optB88-vdW//rev-vdW-DF2 predicts that an adlayer of atomic N on Co/Si-terminated CoSi2(110) (1.21 nm² cell) (remark: not checked against measurements) has an average formation energy per adsorbate with respect to N2 gas, 0.8 adsorbates/nm² of -0.42 eV.

r2SCAN+rVV10 predicts that one platinum atom on free-standing monolayer 1H-MoTe2 with oxygen in place of one tellurium of the upper face (binding site reached from above the sheet) (remark: this method missed its lab check) has a height above the mid-plane of the sheet of 1.62 angstrom.

r2SCAN gives a near-interface O vacancy with H incorporated in an amorphous Al2O3/bixbyite In2O3(001) stack (4.7 Å deep in bixbyite-phase In2O3, relative to interface 1) (remark: one site in one model; the passivant doesn't stay bonded at the defect; its depth differs with its charge; this method missed its lab check) an O-H bond distance, charge state +3 of 0.970 angstrom, an oxygen–hydrogen harmonic stretching wavenumber, charge state +3 of 3660 1/cm, an O-H stretching-mode wavenumber including anharmonicity, charge state +3 of 3473 1/cm, a harmonic O-D stretching-mode wavenumber in the +3 charge state of 2665 1/cm and an anharmonic O-D stretch wavenumber at charge state +3 of 2565 1/cm.

scalar-relativistic r2SCAN predicts that an isolated system of one neutral fluorine atom and one neutral bismuth atom (best candidate found for the electronic ground state) has a HOMO energy at 0.25 Å of -2.39 eV, a HOMO energy at 0.3 Å of -2.59 eV, a HOMO energy at 0.35 Å of -3.77 eV, a HOMO energy at 0.4 Å of -3.74 eV, a HOMO energy at 0.45 Å of -4.03 eV and a HOMO energy at 0.5 Å of -4.68 eV.